DFT results

## Cd$_2$Zn$_2$AsPI$_2$ in Pc
r2SCANh results
formation energy per atom: -0.45 eV per atom